{"formula": "cubic Mn2OsSi", "sg": "F-43m, cubic", "case": "fixed Mn2FeSi cell", "xc": "DFT-r2SCAN", "remark": "doubtful", "theoretical VBM–CBM gap [eV]": 0.00}
{"formula": "VFeCoGa", "sg": "F-43m", "xc": "DFT-r2SCAN", "remark": "doubtful", "average volume per atom [Å³ per atom]": 11.6}
{"formula": "rhombohedral Sr8SnPbO12", "sg": "R-3, rhombohedral", "case": "-2% [11-20] uniaxial strain", "xc": "PET-MAD-S 1.6+D3(BJ) (machine-learned potential)", "strain energy [meV atom⁻¹]": 2.081, "σ_uniaxial (tensile > 0) [GPa]": -2.180}
{"formula": "monoclinic ordered In0.25Al0.5Ga0.25Sb0.75As0.25", "sg": "Pm, monoclinic", "xc": "PET-OMat-S (machine-learned potential)", "lowest Γ-point phonon frequency excluding acoustic modes (imaginary reported as negative) [1/cm]": 29.81}
{"formula": "monoclinic CoNiCu3", "sg": "Cm, monoclinic", "case": "applied [001]–[010] shear of +5.4%", "xc": "DFT (LDA)", "DOS within ~0.4 eV of EF [states/eV per atom]": 0.745, "spin polarisation of the electronic states near the Fermi level [%]": -43.07, "largest on-site spin moment [Bohr magnetons]": 1.504}
{"formula": "rhombohedral AuAlS2", "sg": "R3m, rhombohedral", "xc": "LAK", "onset energy of strong light absorption (abs. coeff. 10/μm) [eV]": 2.675, "spectral reflectance at 589 nm [%]": 27.59, "589 nm refractive index": 3.211, "k (589 nm)": 0.057, "193 nm refractive index": 2.527, "k (193 nm)": 1.764}
{"formula": "tetragonal PdAu6In", "sg": "I4/mmm, tetragonal", "xc": "DFT-r2SCAN", "compression modulus [GPa]": 147}
{"formula": "tetragonal MnIr4Ge6", "sg": "I-42m, tetragonal", "xc": "DFT-PBEsol", "remark": "not the ground state", "enthalpy of formation [eV per atom]": -0.21}